DFT results

Q: What does mTASK give for PbCdSe₂ (R3̄m, rhombohedral)?
A: The directionally averaged hole effective mass (harmonic mean) is 0.566 mₑ.